compound, functional, remark, Cahill-Pohl minimum thermal conductivity at 300 K [W/(m K)], Cahill-Pohl minimum thermal conductivity at high temperature [W/(m K)], longitudinal speed of sound [km/s], transverse speed of sound [km/s]
Si₀.₆₉Mg₀.₃₁O₀.₄₆N₀.₈₂ glass, r2SCAN+rVV10, a learned potential made the glass, 1.5, 2.0, 8.55, 4.88